{"compound": "VW8", "space_group": "I4/mmm", "system": "(110) surface, 6.6 Å film", "method": "HSE06", "calculated VBM–CBM gap [eV]": 0.00}
{"compound": "Ag5 Sn1 (100)", "space_group": "Cmmm", "system": "slab thickness = 6.3 Å", "method": "LDA (VWN)", "calculated VBM–CBM gap [eV]": 0.00}
{"compound": "B4 MgS (11-20)", "system": "slab thickness = 10.1 Å", "method": "HSE06", "calculated VBM–CBM gap [eV]": 4.51}
{"compound": "Pt (110)", "space_group": "I4/mmm", "system": "slab thickness = 7.1 Å", "expt.": "bulk Pt (phase not stated): band gap = 0 eV (a metal, no gap)", "method": "LDA", "calculated VBM–CBM gap [eV]": 0.00}
{"compound": "Ti4NbN4", "space_group": "I4/m", "system": "(100) surface, 13.3 Å film", "method": "HSE03", "calculated VBM–CBM gap [eV]": 0.00}
{"compound": "Fe3 Ni2 Pt4 (001)", "space_group": "C2/m", "system": "slab thickness = 7.6 Å", "method": "HSE06", "calculated VBM–CBM gap [eV]": 0.00}
{"compound": "Ag1 Cd2 Cu3 Se8 Sn2", "space_group": "C2", "method": "HSE06", "calculated VBM–CBM gap [eV]": 0.61}
{"compound": "Co2 Ir1 (11-20)", "space_group": "P-6m2", "system": "slab thickness = 3.9 Å", "method": "HSE06", "remark": "not the ground state", "calculated VBM–CBM gap [eV]": 0.00}
{"compound": "Ag1 Al3 Ge2 Sc3 (10-10)", "space_group": "P-62m", "system": "slab thickness = 11.7 Å", "method": "vdW-DF3-opt2", "calculated VBM–CBM gap [eV]": 0.00}
{"compound": "Co5 Pd1 (10-10)", "space_group": "P-3m1", "system": "slab thickness = 6.6 Å", "method": "HSE06", "calculated VBM–CBM gap [eV]": 0.00}
{"compound": "In2 S3 Se1 Zn1", "space_group": "Cm", "method": "HSE06", "calculated VBM–CBM gap [eV]": 2.26}
{"compound": "Ca1 Rh1 Zn1 (010)", "space_group": "Pnma", "system": "slab thickness = 13.1 Å", "method": "vdW-DF3-opt1", "calculated VBM–CBM gap [eV]": 0.00}
{"compound": "Mg3 N4 Sn1 Sr1 (010)", "space_group": "Cm", "system": "slab thickness = 6.9 Å", "method": "HSEsol", "calculated VBM–CBM gap [eV]": 0.91}
{"compound": "As2 Pt2 Sr1 (010)", "space_group": "P2_1/c", "system": "slab thickness = 8.9 Å", "expt.": "bulk As2 Pt2 Sr1 (CaBe2Ge2 type, P4/nmm): band gap = 0 eV (a metal, no gap)", "method": "r²SCAN", "calculated VBM–CBM gap [eV]": 0.00}
{"compound": "Np1 Pt1 (010)", "space_group": "Cmcm", "system": "slab thickness = 20.6 Å", "method": "PBEsol", "calculated VBM–CBM gap [eV]": 0.00}
{"compound": "Al3GaTeSeS2", "space_group": "Pm", "method": "PBEsol", "calculated VBM–CBM gap [eV]": 1.34}
{"compound": "Ni6 Pt1 Zn2", "space_group": "C2/m", "method": "PBEsol", "calculated VBM–CBM gap [eV]": 0.00}
{"compound": "AuPd2InSn2", "space_group": "P-3m1", "system": "(10-10) surface, 7.9 Å film", "method": "r2SCAN+SOC", "calculated VBM–CBM gap [eV]": 0.00}
{"compound": "AuSn3Sb", "space_group": "P21/c", "system": "(100) surface, 9.6 Å film", "method": "HISS", "calculated VBM–CBM gap [eV]": 0.00}
{"compound": "Zr2TiGa2", "space_group": "P4/mbm", "system": "(101) surface, 11.6 Å film", "method": "HISS", "calculated VBM–CBM gap [eV]": 0.00}
{"compound": "N4 Sc3 Zr2", "space_group": "R-3m", "method": "HISS", "calculated VBM–CBM gap [eV]": 0.00}
{"compound": "Fe1 Ga1 H6 K1", "space_group": "C2", "method": "HSE06", "calculated VBM–CBM gap [eV]": 3.50}
{"compound": "Ga1 In3 S1 Se3", "space_group": "Pm", "system": "nanosheet, 1 monolayer", "method": "HSE06+D3(BJ)", "calculated VBM–CBM gap [eV]": 2.45}
{"compound": "Pd3AuSn", "system": "(001) film, about 9 Å thick (on the ordered crystal's own axes), with Sb for the outermost Sn", "method": "HISS", "calculated VBM–CBM gap [eV]": 0.00}